First-principles data

HfCp2 adsorbed on Si-terminated HfSi(210) (axes b < c < a) was studied in rev-vdW-DF2, where its smallest bond length between Hf of the adsorbate and Si of the surface equals 2.79 Å, its shortest Hf(adsorbate)–Hf(surface) bond length equals 3.37 Å, its smallest bond length between C of the adsorbate and Hf of the surface equals 2.53 Å, its smallest bond length between H of the adsorbate and Hf of the surface equals 2.17 Å, its longest Hf–C bond in the adsorbed species equals 2.60 Å and its max. C-C bond length (adsorbate) equals 1.44 Å.